Computed values

We ran r²SCAN on tetragonal Ag₂MgSr₅ (I4/mcm, tetragonal) and found that its daylight through a 10 nm film is 56 %, its width of hyperbolic range is 0.00 eV and its mean interband ε2 from 800 to 2500 nm is 34.
When Sr2NiAu (Amm2) is calculated with r²SCAN, the daylight through a 10 nm film is 33 %, the width of hyperbolic range is 0.00 eV and the mean interband ε2 from 800 to 2500 nm is 20.
When orthorhombic ordered Ba₁.₅Sr₁.₅Au₂ (Amm2, orthorhombic) is calculated with r²SCAN, the daylight through a 10 nm film is 48 %, the width of hyperbolic range is 0.00 eV and the mean interband ε2 from 800 to 2500 nm is 36.
When SrPtZnGa (R3m) is calculated with r²SCAN, the daylight through a 10 nm film is 52 %, the width of hyperbolic range is 0.00 eV and the mean interband ε2 from 800 to 2500 nm is 32.